Calculations on TiRhAl5 (P4/mmm) with r²SCAN yield a formation energy per atom of -0.61 eV per atom.